When TaCo6Ge5 in Cmmm is calculated with DFT (PBEsol), the volume is 12.1 Å³/atom.

As measured, unstrained CuGaSe2 (chalcopyrite, I-42d) has a band gap of 1.65 eV. We ran hybrid DFT (HSE06) on chalcopyrite CuGaSe2 in I-42d (+1.6% biaxial strain in the (110) plane, other dimensions held) and found that its calculated smallest direct gap is 1.301 eV, its median energy of the optical transitions is 5.714 eV, its energy relative to the unstrained cell is 5.370 meV/atom and its mean in-plane stress, positive in tension is 2.392 GPa.

We ran PET-OMat-S (machine-learned potential) on Mo2IrAg2Pt3 in Pmm2 (-3% uniaxial strain along [001]) and found that its energy relative to the unstrained cell is 10.38 meV/atom and its uniaxial stress, positive in tension is -6.925 GPa.

We ran DFT (PBEsol) on Si5C2Ge3 in R3m and found that its volume is 16.4 Å³/atom.

When ordered Ba₀.₅Sr₀.₅TeO₄ in P3̄m1 is calculated with DFT (PBEsol), the volume is 20.3 Å³/atom.

When spinel nickel orthogermanate (external pressure of 7.5 GPa) is calculated with DFT (r2SCAN), the magnetic moment is 0.57 μB/atom.

When RbKLi2Cd2Te4 in C222 is calculated with DFT (r2SCAN) (remark: without LO-TO splitting), the highest zone-center phonon is 301 cm-1.

We ran DFT (r2SCAN) on YNiAl₃ in Pnma (ε_[010] = -0.75%, uniaxial) and found that its longest distance from Y to its first shell of neighbours is 3.341 Å and its mean transverse strain is 0.192 %.

We ran DFT (r2SCAN) on BaMg2O3 in Immm and found that its hole mass (harmonic mean over directions) is 0.944 m_e.

We ran WC on ordered Si₀.₅Sn₀.₅ in P6₃mc ((0001) in-plane biaxial strain of +1%) and found that its energy relative to the unstrained cell is 2.369 meV/atom and its mean in-plane stress, positive in tension is 1.321 GPa.

We ran mBEEF on AgHg₂GaTe₄ in I4̄2m ((001) in-plane biaxial strain of -2.25%) and found that its energy relative to the unstrained cell is 5.466 meV/atom and its mean in-plane stress, positive in tension is -1.032 GPa.

When Mn3Ge in P63/mmc (+1.6% uniaxial strain along [1-100]) is calculated with PBEsol+DMFT, the largest lasting moment of a d shell in the paramagnet is 1.615 μB and the largest instantaneous moment of a d shell is 2.463 μB.

We ran DFT (LDA) on WTi₂Ge₃ in Amm2 (remark: doubtful: it includes the strain energy of another functional's geometry) and found that its formation energy is -0.26 eV/atom.

We ran PBEsol+D3 on disilicon hexabromide in R3̄ (constrained to the SiI₃ lattice) and found that its electron effective mass is 1.10 m_e.

We ran DFT (r2SCAN) on K₂Cu₂CrTe₄ in C2/m and found that its mean distance from the K site to its 14 nearest neighbours is 3.782 Å.

We ran SOGGA on Ru6CoNi3 in P4mm (-3.6% biaxial strain in the (001) plane) and found that its calculated band gap is 0.00 eV.